AuPt2Sr4 (space group R-3m)
functional: r2SCAN
ΔH_f: -0.8 eV/atom

C15H13HgNOS2 (space group Cc)
functional: r²SCAN+rVV10
ΔH_f: 0.0 eV/atom

TaCuLi2S4 (space group Pmn2_1)
functional: r2SCAN
ΔH_f: -1.1 eV/atom

GaRu2Ge (space group Fm-3m)
functional: r2SCAN
ΔH_f: -0.3 eV/atom

ordered ScTe0.5Se0.5 (space group P6_3/mmc)
functional: r2SCAN
ΔH_f: -1.6 eV/atom

TiPdGe (space group P63mc)
functional: r2SCAN
ΔH_f: -0.7 eV/atom

MoSrLiF6 (space group P312)
functional: r²SCAN+U
ΔH_f: -3.4 eV/atom

AgCs2I (space group Cmcm)
functional: r²SCAN+rVV10
ΔH_f: -0.8 eV/atom

Al3RhSr2 (space group P6_3/mmc)
functional: r2SCAN
ΔH_f: -0.5 eV/atom

Mo3V3Nb2 (space group Immm)
functional: r2SCAN
ΔH_f: -0.1 eV/atom

β′-AlTiNi2
functional: r2SCAN
ΔH_f: -0.6 eV/atom

GaBF4 (space group I-42m)
functional: r2SCAN
ΔH_f: -2.6 eV/atom

FeMnCr (space group P3m1)
functional: r2SCAN
ΔH_f: 0.2 eV/atom

Pt3Ba (space group R-3m)
functional: r2SCAN
ΔH_f: -0.7 eV/atom

NaCl-type RbBr
functional: r²SCAN+rVV10
ΔH_f: -2.0 eV/atom
lab value: formation enthalpy -394.59 kJ/mol (298 K)

YbSe4Cl6 (space group P-1)
functional: r²SCAN+rVV10
ΔH_f: -1.0 eV/atom